Calculated properties

dissociation of adsorbed CH3CH2I into adsorbed CH2CH2I and H on PF3-precovered Ir(111) (2.9 PF3 per nm²), 1.03 nm² cell by harmonic transition-state theory on RPBE//rev-vdW-DF2 → log10(k_f/s⁻¹) at 200 °C -4.8, log10(k_f/s⁻¹) at 300 °C -1.9, log10(k_f/s⁻¹) at 400 °C 0.2, log10 of the reverse rate constant in s⁻¹ at 300 °C, per site at unit coverages 4.6
wurtzite ZnO, Re_Zn, charge +3, spin 1, about C3v symmetry, nucleus: O with 4 Zn at 1.90 to 2.00 Å, 4.36 Å from the atom with the most spin, mean of 6 alike by DD-PBE0 on HSE06 geometries → ¹⁷O isotropic hyperfine coupling constant -1.10 MHz, axial component of the ¹⁷O hyperfine tensor, (A∥ − A_iso)/2 -0.36 MHz, electric quadrupole interaction constant eQV_zz/h of O-17 -0.83 MHz, Voronoi spin population of the atom 0.003 electrons
bare (111) surface of cubic bixbyite Y2O3, etch step (*Cl)2(*O)2(*OH)3YCl → the surface without it + YCl3(g) (YCl3 leaving; once the site has reacted with 3 HCl), 1.94 nm² cell by HSE06-D3(BJ)//r²SCAN+rVV10 (remark: not checked against measurements; it's only for a move to another site) → reaction energy, products adsorbed (before desorption) 1.65 eV
H3PO4-assisted hydrolysis of the Si-O bond in the Si(CH2Cl)(CH3)2-OSiH3 cluster model of a silylated oxide or low-k film, in aqueous solution, 3 further explicit waters, etchant at 1 mol/L, direct path with no adduct by PBE0-D3(BJ)/SMD//B3LYP-D4 (remark: this method missed its lab check) → Gibbs energy change ΔG for forming the prereaction complex from the separated reactants at 25 °C 18.1 kJ mol⁻¹, free-energy barrier from the separated reactants for forming one Si–O bond and cleaving another Si–O bond with 4 hydrogen transfers at 25 °C 104.9 kJ mol⁻¹, Gibbs free energy of the product complex relative to the separated reactants at 25 °C 28.1 kJ mol⁻¹
CaMgSi2O6 in non-crystalline form, reaction Si-O + NH3 → Si-NH2 + H-O of one molecule with one Si-O bond, at one 1.62 Å bond picked for a low transition state, with the attacked Si bonded to 4 O, and the leaving O to 1 Si, 2 Mg and 1 Ca at angles of 77°, 96° and 147° to the bond by PBE0-D3(BJ) on r²SCAN+rVV10 geometries (remark: a learned potential made the glass) → calculated Γ-point band gap of the cell before the molecule is introduced 6.39 eV, calculated E_g (supercell, Γ, pre-reaction complex) 6.43 eV
monoclinic ZrO2 (space group P21/c), Nb on Zr's site next to Si on Zr's site, in its lowest form at each charge by HSE06 (remark: its two charges lie on unlike sites or axes; not checked against measurements) → (0/+) CTL above the VBM 4.09 eV, pressure coefficient of the (+1/0) charge transition level with respect to the valence band edge 23 meV/GPa, pressure coefficient of the depth of the (+1/0) charge transition level below the conduction band edge -26 meV/GPa
CH3CH2C(a) → CH3CHC(a) + H(a) on the Rh(100) facet by r²SCAN+rVV10//rev-vdW-DF2 (remark: not checked against measurements) → surface reaction energy ΔE, each adsorbate in its own cell -0.04 eV
sapphire (Al2O3), (La_Al + Mg_Al) complex, charge 0, spin 1/2, about C1 symmetry, nucleus: Mg with 6 O at 1.89 to 2.27 Å, part of the defect, 2.27 Å from the atom with the most spin by DD-PBE0 on HSE06 geometries → Voronoi spin population of the atom -0.005 electrons
reaction Al(acac)Cl* → AlCl* + acac* on Al/Cu-terminated η2-CuAl(001) (axes b < c < a), acac: acetylacetonate by rev-vdW-DF2 (remark: this method puts whole depositions too far uphill) → surface reaction energy ΔE, each adsorbate in its own cell 1.17 eV
gaseous AlMe2(NC4H8), name: dimethyl(pyrrolidino)aluminium by binary-encounter-Bethe (BEB) theory on G0W0 levels//ωB97X-D3(BJ) (remark: not checked against measurements) → 10 eV total electron ionisation (EI) cross-section 0.290 Å², 12 eV total electron ionisation (EI) cross-section 1.05 Å², 15 eV total electron ionisation (EI) cross-section 3.68 Å², 20 eV total electron ionisation (EI) cross-section 9.07 Å², 30 eV total electron ionisation (EI) cross-section 16.7 Å², 50 eV total electron ionisation (EI) cross-section 22.5 Å²
wurtzite GaN (space group P63mc), (B_Ga + N_i) complex, charge +2, Cs symmetry by PBEsol at r²SCAN's lattice → average distance between the defect N atom and 2 neighboring N atoms 1.393 angstrom, mean separation of the defect's boron atom from 3 neighbouring nitrogen atoms 1.464 angstrom
*Co(CH2CHCH2)(CO)3 decomposition to *Co(CH2CHCH2)(CO)2 + *CO over the Si-terminated (111) facet of CoSi2 already covered by 6.1 I adatoms per nm², 1.49 nm² cell by RPBE//rev-vdW-DF2 (remark: the barrier may be far too high, as the path may not begin at the reactant's lowest pose; the layer rearranges into a higher form than its reference, and a lower one may exist; the search may have missed a lower arrangement of the layer; no saddle was found on the path; the reactant is unbound in this method, so this means little) → E_a along the proposed path (from the adsorbed reactant) 1.92 eV
OH-covered amorphous SiO2 (4.1 nm⁻²), etch step (*O)3Si(OH) + HF(g) + HF(g) → (*O)2SiF(OH) + *OH + HF(g) (HF breaking the Si-O back bond, with a second HF as the proton's relay), at a site where one Si atom starts bonded to O at 1.59, O at 1.61, O at 1.64, O at 1.65 Å, 1.45 nm² cell by HSE06-D3(BJ)//r²SCAN+rVV10 (remark: r2SCAN+rVV10 missed its lab check on barriers; a higher saddle may lie on the way; one patch of a glass that a learned potential made; one site of one small amorphous model; the saddle covers only part of the step; the surface is metastable, as it has a lower form) → intrinsic barrier from the adsorbed state 1.39 eV
SiH(NMe2)3 adsorbed on W(110), with half a layer of O in threefold hollows (2×1), coverage 0.88 per nm², intact by r²SCAN+rVV10 (remark: at best metastable, as a reacted form is lower in r2SCAN+rVV10) → q_ads (Bader, net) 0.34 e, ΔΦ -1.27 eV
Ni2Al3 (space group P-3m1), Ar trapped at a vacancy of Al, the lowest of the inequivalent Al sites, Ar next to 5 Al and 2 Ni, host Ni displaced off the lattice sites by PBEsol on rescaled r²SCAN geometries (remark: not checked against measurements; includes the vacancy's move to another kind of site) → interstitial Ar–vacancy binding energy without zero-point correction (positive = attractive) 3.30 eV, vacancy trap binding energy for the argon interstitial (attraction positive, r2SCAN ZPVE included) 3.31 eV
otherwise clean GaSb(110), reaction AsH2C(CH3)3(g) + Cl* → AsHC(CH3)3* + HCl(g) (exchange with a surface group; the molecule's H atom bonds to the surface group's Cl atom, and the rest of the molecule stays on the surface) at a surface Ga atom, a neighbouring Sb bears H, 1.58 nm² cell by rev-vdW-DF2//r²SCAN+rVV10 (remark: not checked against measurements) → ΔE_ads before reaction (negative if bound) -0.96 eV, energy of the separated products relative to the separated reactants 0.42 eV, pre-desorption reaction energy, from separated reactants to adsorbed products -0.02 eV, product desorption energy 0.44 eV
clean Ge(111)-2×2 adatom surface, reaction H2Se(g) → SeH* + H* (dissociative adsorption; SeH goes to the Ge adatom and H to the Ge rest atom) at an adatom and the nearest rest atom (bare Ge and bare Ge), 1.66 nm² cell by RPBE//r²SCAN+rVV10 (remark: not checked against measurements) → ΔE_ads before reaction (negative if bound) 0.09 eV, reaction energy relative to the separated reactants -0.86 eV
the aqueous equilibrium [Sr(HSO4)(H2O)7]⁺ ⇌ [Sr(SO4)(H2O)7] + H⁺, ligand, in any protonation state: sulfate by ωB97M-V/C-PCM//B3LYP-D4 with no outer waters and a literature proton hydration energy (remark: the same calculation in ωB97M-V/SMD missed its lab check) → pKa (25 °C) 0.5
baddeleyite-type HfO2, (Ti_Hf + N_i) complex, net spin 1 μB at charge +2 and 0 μB at charge +1 by HISS (remark: a lower electronic state was found; such values missed their lab check) → lattice relaxation energy in charge state +2, starting from the relaxed structure of charge state +1 2.05 eV, S (q = +2, from the q = +1 geometry) 44, effective mode energy in charge state +2, one-dimensional +2/+1 configuration coordinate 44 meV, lattice relaxation energy in charge state +1, starting from the relaxed structure of charge state +2 2.42 eV, S (q = +1, from the q = +2 geometry) 37, effective mode energy in charge state +1, one-dimensional +2/+1 configuration coordinate 65 meV
amorphous Ga-Zn oxide (Ga:Zn = 1:1), O atom (neighbours Ga at 1.83 Å (which has 4 O), Ga at 1.86 Å (4 O), Zn at 1.91 Å (4 O)), defect-free, quenched sample 7, 1 eV broadening, energy scale calibrated to ZnO's measured peak by r²SCAN with a full core hole (remark: such values missed their lab check; a learned potential made the glass) → O K-edge absorption threshold (taken at a cross-section of 0.25 Mb) 532.93 eV, centroid energy of the O K-edge absorption spectrum between 528 and 548 eV 538.90 eV, position of the 1st of 2 absorption peaks at the O K edge 535.0 eV, O K-edge NEXAFS peak energy (2nd peak out of 2) 546.4 eV
β-Si3N4 (0001) surface without adsorbates, C atom (in C2H5Ga; bonded to 2 H, C and Ga) of reacted GaEt3 (split into C2H5Ga (on N) and 2 × C2H5 (on Si)), coverage 0.67 per nm² by r²SCAN on r²SCAN+rVV10 geometries (remark: the surface is metastable, as it has a lower form; other products may be lower) → Bader effective charge of carbon in the ground state -0.25 e, Bader charge on core-ionised C, counting the hole's positive charge -1.15 e, increase in the adsorbate's Bader electron population with the core hole (an overestimate of the charge transfer) 0.29
a-InZnO (In:Zn = 1:5), Zn atom (bonded to 4 O; 3.47 Å from the defect) at an O vacancy holding one H (charge +1; as H on metal; the missing O was bonded to 1 In and 3 Zn; nearest metals Zn at 2.1 Å, Zn at 2.2 Å, Zn at 2.4 Å, In at 2.4 Å and Zn at 3.1 Å) by r²SCAN (remark: not checked against measurements; a learned potential made the glass; without the cell's charged background, about 0.2 eV higher per unit of positive charge; with the core hole its sign may differ) → Zn 1s binding energy shift without final-state effects, relative to the Zn average in the defect-free film -0.52 eV, Zn 1s binding energy shift in the initial-state approximation, relative to the same atom without the defect -0.41 eV
ZnTe:I (F-43m, N_I = 5.6×10²⁰ cm⁻³, 3.12% of Te sites), periodic array of neutral dopants, at the undoped r2SCAN+rVV10 lattice, no spin-orbit coupling by TASK on r²SCAN geometries (remark: the same calculation in HSE06 missed its lab check) → calculated band gap change of the undoped host at the same electron concentration in a jellium background -0.024 eV
amorphous In-Ga oxide (In:Ga = 1:2), O atom (bonded to 1 In and 3 Ga; 3.97 Å from the defect) at interstitial H (charge -1; as a hydroxyl; nearest metals Ga at 2.5 Å, Ga at 2.5 Å, Ga at 2.5 Å, Ga at 2.6 Å and In at 2.8 Å) by r²SCAN (remark: not checked against measurements; a learned potential made the glass; metals trap two of the electrons, and in HSE06 such forms are almost never as stable as charge +1; includes a lasting rearrangement of the glass; without the cell's charged background, about 0.2 eV higher per unit of positive charge; with the core hole its sign may differ) → O 1s binding energy shift without final-state effects, relative to the O average in the defect-free film 0.62 eV, O 1s binding energy shift in the initial-state approximation, relative to the same atom without the defect 0.40 eV